Simulation summary

At the HSE06 level, the Vac_S^{0} defect (next to 2 Mg and 2 Zn) in MgZn2S3 (magnesium zinc sulfide) (P31m) (36 atoms per supercell, pure elements as reference) (remark: doubtful: it includes the strain energy of another functional's geometry) shows a ΔEf of 3.9 eV.

According to r²SCAN, the Vac_Au^{0} defect (12-fold site) in La-Au-Zn compound LaAu9Zn3 (P-1) (26 atoms per supercell, pure elements as reference) has a ΔEf of 0.6 eV.

At the r²SCAN level, a neutral vanadium-on-Ir antisite in V2IrC (vanadium iridium carbide) (P63/mmc) (32 atoms per supercell, pure elements as reference) shows a ΔEf of 0.6 eV.

According to r²SCAN, the Va_V^{0} defect in TiVO4 (titanium vanadium oxide) (Pnc2) (24 atoms per supercell, pure elements as reference) has a ΔEf of 7.8 eV.